Computed values

| Formula | Symmetry | Functional | Result | lab value |
|---|---|---|---|---|
| Ca6Sb3Br2Cl | P31m | r²SCAN | density 3.108 g/cm³; mean distance to the nearest neighbour 2.962 Å; lattice constant a 8.076 Å; lattice constant c 7.575 Å; mean distance from the Sb site to its 6 nearest neighbours 3.102 Å | - |
| barium cobalt niobium oxide Ba₂CoNbO₆ | P4/mmm, tetragonal | PBE | density 6.366 g/cm³; mean distance to the nearest neighbour 2.151 Å; lattice constant a 4.014 Å; lattice constant c 8.458 Å; mean distance from the Co site to its 6 nearest neighbours 2.092 Å | - |
| AuSbS₂ | C2/c, monoclinic | PBE | density 5.254 g/cm³; mean distance to the nearest neighbour 2.382 Å; lattice constant a 16.50 Å; lattice constant b 4.674 Å; lattice constant c 12.64 Å; β of the conventional cell 96.81 ° | - |
| B1 ZnO | - | PBE | density 6.661 g/cm³; mean distance to the nearest neighbour 2.165 Å; lattice constant a 4.329 Å; mean distance from the Zn site to its 6 nearest neighbours 2.165 Å | density = 6.91 g/cm³ (rock salt), a = 4.28 Å (rock salt, high-pressure allotrope) |
| Hf2GeSiO8 | I-4m2 | PBEsol | density 7.300 g/cm³; mean distance to the nearest neighbour 1.759 Å; lattice constant a 6.610 Å; lattice constant c 6.098 Å; mean distance from the Ge site to its 4 nearest neighbours 1.739 Å | - |
| In2GaSc3N6 | Cm | PBEsol | density 5.123 g/cm³; mean distance to the nearest neighbour 2.053 Å; lattice constant a 12.21 Å; lattice constant b 3.489 Å; lattice constant c 8.037 Å; β of the conventional cell 101.2 ° | - |
| Mn-Fe-Pt-Ni compound Mn₂Fe₃PtNi₄ | P4mm, tetragonal | PBE | density 9.548 g/cm³; mean distance to the nearest neighbour 2.535 Å; lattice constant a 2.654 Å; lattice constant c 17.46 Å; mean distance from the Pt site to its 12 nearest neighbours 2.691 Å | - |
| simple cubic As | - | r²SCAN | density 6.271 g/cm³; mean distance to the nearest neighbour 2.707 Å; lattice constant a 2.707 Å; mean distance from the As site to its 6 nearest neighbours 2.707 Å | As (metallic, trigonal, R-3m): density = 5.727 g/cm³ |
| Ag-Cu-Pd-In compound Ag₄CuPdIn₂ | Pmm2, orthorhombic | PBE | density 9.722 g/cm³; mean distance to the nearest neighbour 2.844 Å; lattice constant a 4.745 Å; lattice constant b 5.727 Å; lattice constant c 5.223 Å; mean distance from the Pd site to its 12 nearest neighbours 2.931 Å | - |
| Ga3N2Sb | P3m1 | PBEsol | density 6.313 g/cm³; mean distance to the nearest neighbour 2.170 Å; lattice constant a 3.166 Å; lattice constant c 21.75 Å; mean distance from the Sb site to its 4 nearest neighbours 3.077 Å | - |
| ordered AlP₀.₈As₀.₂ | I4̄, tetragonal | PBEsol | density 2.651 g/cm³; mean distance to the nearest neighbour 2.377 Å; lattice constant a 8.711 Å; lattice constant c 5.510 Å; mean distance from the Al site to its 4 nearest neighbours 2.386 Å | - |
| Hf5SiN8 | R-3m | PBE | density 9.742 g/cm³; mean distance to the nearest neighbour 2.047 Å; lattice constant a 6.367 Å; lattice constant c 15.04 Å; mean distance from the Hf site to its first shell of neighbours 2.150 Å | - |